Computed values

diamond cubic Si in Fd-3m
functional: HSE06@PBE
calculated min. direct gap: 3.282 eV
observed: smallest direct gap 3.4 eV (300 K)

monoclinic BiSb3Se2Te4 in Cm, No. 8, free-standing 2D crystal, 2 monolayers
functional: PBE0@PBE
calculated band-gap energy: 1.08 eV

(001)-oriented monoclinic hafnium titanate surface in P2_1, No. 4, film thickness 15.2 Å
functional: PBE
calculated band-gap energy: 2.74 eV
observed: HfTiO4 (orthorhombic, Pbcn): optical gap 3.42 eV (film, annealed, indirect allowed transition, XPS Hf:Ti 0.38:0.62, optical absorption)

InGa2Al3As2P4 in Cm
functional: PBE0@PBE
calculated band-gap energy: 2.71 eV

BaMgGe (barium magnesium germanide), thin film exposing the (100) face, ~12 Å thick, outermost Mg replaced by Ca
functional: PBEsol
mean nearest-neighbor separation: 2.949 angstrom
thickness excluding van der Waals radii: 10.15 angstrom
shortest interatomic distance between a substituted site and the remainder of the film: 2.829 angstrom

rhombohedral La2YH6F3 in R-3m, No. 166
functional: r²SCAN
remark: doubtful
average electron effective mass: 1.68 m_e

monoclinic Sn2GeSiO8 in C2/m, No. 12, Sb substituting for Sn, 1-in-6 replacement
functional: MACE-MPA-0 (machine-learned potential)
substitution energy E_sub: 0.98 eV

monoclinic Ga3Al2As2Sb3 in Cm, No. 8
functional: PBEsol
atomic volume: 26.3 Å^3/atom

monoclinic Ni3Pt5GeSi3 in Pm, No. 6
functional: PBEsol
remark: doubtful: it includes the strain energy of another functional's geometry
energy relative to the composition-weighted average of Ni8GeSi3 and Pt8GeSi3 in their Pm forms: 39.19 meV atom⁻¹

tetragonal In3P2As in I-4m2, No. 119, neutral As vacancy, 30-site supercell
functional: HSE06
calculated largest eigenvalue gap in the neighborhood of the Fermi level: 0.284 eV
calculated energy separation between the highest filled and lowest empty states: 0.000 eV
total spin magnetic moment of the cell: 1 μB
highest spin moment of any atom: 0.055 μB

rhombohedral InAlPAs in R3m, No. 160, S substituting for P, at a (0001) biaxial strain of +3% (ordered structure's axes), site fraction 1/7
functional: PBEsol
cell parameter a: 4.195 angstrom
c-axis length: 19.74 angstrom
mean distance between the dopant and its 4 nearest neighbours: 2.597 angstrom
ΔV/V (per-atom volumes): 0.002 %

cubic K2TaAsO6 in Fm-3m, No. 225
functional: PBE
crystal density: 6.069 g/cm^3
mean nearest-neighbor separation: 2.068 angstrom
cell parameter a: 7.779 angstrom
mean interatomic distance between potassium and its 3 nearest neighbouring atoms: 2.751 angstrom